Within GGA-PBEsol, the (100) D022 TaAl3 surface (15.3 Å thick) is found to have a mean distance to the closest neighbouring atom of 2.695 Å, a distance between the top and bottom atomic planes of the slab of 13.45 Å and a minimum atomic pair distance r_min of 2.644 Å. A neutral N vacancy (next to 6 Ti) in ZrTi5N6 (C2/m) (24-atom cell, from the pure elements) was studied in r2SCAN+D3(BJ)-ATM (remark: doubtful: it includes the strain energy of another functional's geometry), where its ΔEf equals 3.20 eV. orthorhombic Ge2 Si2 V1 W1 (Cmmm, No. 65) was studied in PET-OMat-S (machine-learned potential) (remark: without LO-TO splitting), where its maximum zone-center phonon frequency (no LO-TO splitting) equals 375 cm-1. Within r²SCAN, V_Sc^× in hexagonal Au1 Ge1 Sc1 (P63mc, No. 186) (36-atom host supercell) is found to have an electronic density of states near the Fermi level (within about 0.4 eV) of 0.223 states/eV per atom. V_O^× (site 2 of 4) in orthorhombic Hf1 O8 Ti1 Zr2 (Cmm2, No. 35) (24-atom host supercell) was studied in r²SCAN, where its mean outward relaxation of the nearest neighbours around the defect equals -0.050 Å and its greatest distance moved by any host atom equals 0.173 Å. Ga_Ge in trigonal C2 Ge1 Si2 Sn1 (P3m1, No. 156) (1 out of 9) was studied in optB88-vdW (remark: doubtful: it includes the strain energy of another functional's geometry), where its energy of substitution equals -0.04 eV. the (100) beta-Ga2O3 surface (6.0 Å thick) was studied in vdW-DF2 (remark: doubtful: it includes the strain energy of another functional's geometry), where its surface formation energy equals 0.45 J/m². Within GGA-PBE, an isolated sheet of monoclinic Cl2 Nb1 S2 (C2/m, No. 12) (1-layer slab) is found to have a calculated VBM–CBM gap of 1.64 eV. Experimentally, bulk Cl2 Nb1 S2 (C2/m) has a band gap of 1.89 eV (single crystal, 298 K, indirect, optical absorption). Within PET-OMAD-S (machine-learned potential), the (11-20) trigonal Al2 Ga1 N3 surface (P-3m1, No. 164) (8.7 Å thick) is found to have a surface formation energy of 2.75 J/m². Within MACE-MPA-0+D3(BJ) (machine-learned potential), N_O (next to 3 In and 1 Zn) in tetragonal Cd1 In4 O8 Zn1 (I-4m2, No. 119) (1 out of 16) is found to have an energy of substitution of 4.03 eV. Within GGA-PBE, the (110) CsCl-type FeAl surface (16.3 Å thick) is found to have a mean distance to the closest neighbouring atom of 2.479 Å, a distance between the top and bottom atomic planes of the slab of 14.87 Å and a minimum atomic pair distance r_min of 2.420 Å. Within AM05, Al_Cu^× in orthorhombic Al1 Cu1 Ni1 (Imm2, No. 44) (27-atom cell, chemical potentials of the pure elements) (remark: doubtful: it includes the strain energy of another functional's geometry) is found to have a ΔEf of -0.56 eV. Within WC, V_Y^× in cubic Al2 Y1 (Fd-3m, No. 227) (24-atom host supercell) is found to have an electronic density of states near the Fermi level (within about 0.4 eV) of 0.467 states/eV per atom. The (010) surface of lautite (CuAsS) (7.5 Å thick) was studied in GGA-PBEsol, where its mean distance to the closest neighbouring atom equals 2.237 Å, its distance between the top and bottom atomic planes of the slab equals 5.930 Å and its minimum atomic pair distance r_min equals 2.201 Å. The (11-20) surface of Ga3P2As (P3m1) (3.9 Å film) was studied in HSE06@PBE, where its calculated VBM–CBM gap equals 2.42 eV. The (110) surface of Si (C2/m) (10.2 Å film, hydrogen-capped) was studied in GGA-PBEsol, where its electron affinity equals 3.48 eV. Within AM05, tetragonal ordered MgSe0.5S0.5 (P4/mmm, No. 123) is found to have a mean atomic volume of 19.0 A^3/atom. Within r2SCAN+rVV10, an isolated sheet of monoclinic Hf1 S8 Sn1 Zr2 (Cm, No. 8) (number of layers: 2) is found to have an ionization energy of 6.85 eV. Within LDA, the (010) surface of HfPtGe2 (Pmn21) (11.7 Å film) is found to have a calculated VBM–CBM gap of 0.00 eV. the (111) fluorite-type CoSi2 surface (18.6 Å thick) was studied in r²SCAN, where its calculated VBM–CBM gap equals 0.00 eV. tetragonal Al1 Nb1 Ru2 (P4/mmm, No. 123) was studied in AM05, where its electronic density of states near the Fermi level (within about 0.2 eV) equals 0.304 states/eV per atom and its average vF equals 4.312 10⁵ m/s. Within GGA-PBEsol, Li3SbSe3 (R-3) is found to have a density of 4.054 g/cm^3, a mean distance to the closest neighbouring atom of 2.591 Å, an a-axis lattice constant of 7.365 Å, a cell parameter along the c axis of 19.86 Å and a mean Se–neighbor distance (5 nearest neighbors) of 2.616 Å. Within r²SCAN, the (111) antifluorite Rb2S surface (9.0 Å thick) is found to have an ionization energy of 3.00 eV. Within PET-OMat-S (machine-learned potential), monoclinic Ba1 Cl1 Ge2 Hf1 (Cc, No. 9) is found to have a formation enthalpy of -0.81 eV atom⁻¹.